DFT results

RuHfGe [P-6m2, hexagonal], cell parameters taken from NbRuGe; PET-OMAD-S (machine-learned potential); elastic constant C44: 49.03 GPa; Poisson's ratio (Hill average): 0.367; longitudinal speed of sound in a polycrystal: 5.011 km/s; transverse speed of sound in a polycrystal: 2.299 km/s; elastic Debye temperature: 312.2 K
GaYSe3 [Pnma, orthorhombic]; r²SCAN; hole mass (harmonic mean over directions): 0.409 m_e
ZnHgMg3S5 [R3m, rhombohedral]; HSE; density: 3.647 g/cm³; mean distance to the nearest neighbour: 2.431 Å; lattice constant a: 4.005 Å; lattice constant c: 49.08 Å; mean distance from the Mg site to its 4 nearest neighbours: 2.446 Å
Sr2NaKCl6 [R3, rhombohedral]; HSE; volume: 31.6 Å³/atom
Y2Ba2O5 [P4/mmm, tetragonal]; GGA-PBEsol; formation energy: -3.15 eV/atom
ordered Cd0.75Hg0.25S [Amm2, orthorhombic], biaxial ε_∥ = +1.5%, (010) plane; HSE; onset of strong absorption (10 per μm): 3.179 eV; reflectance at 589 nm: 18.87 %; refractive index at 589 nm: 2.504; extinction coefficient at 589 nm: 0.258; refractive index at 193 nm: 2.291; extinction coefficient at 193 nm: 1.213
WSnS2Se2 [P-3m1, trigonal]; LDA; density of states within about 0.2 eV of the Fermi level: 0.274 states/eV per atom
Cu2Ni7 [P-31m, trigonal]; LDA (VWN); density of states within about 0.2 eV of the Fermi level: 1.544 states/eV per atom; spin polarisation near the Fermi level: -71.87 %; largest spin moment on one atom: 0.532 μB